Calculated properties

With r²SCAN+rVV10, we obtain for C11H8Fe2O8S3 (space group No. 2) an occupation n_2p per O atom of 4.4, a centroid of the occupied O 2p PDOS (E_VBM = 0) of -5.90 eV, an occupation n_3p per S atom of 3.9 and a centroid of the occupied S 3p PDOS (E_VBM = 0) of -3.12 eV.